DFT results

| Compound | Symmetry | Functional | Bulk modulus B_0 [GPa] | measured |
|---|---|---|---|---|
| zinc blende indium nitride | - | r2SCAN+rVV10 | 143 | InN (wurtzite, P63mc): bulk modulus 125.5 GPa (fitted with unusually high pressure derivative 12.7, angle-dispersive X-ray diffraction) |
| Mg13RuRh6Cu21In | R3 | r2SCAN meta-GGA | 121 | - |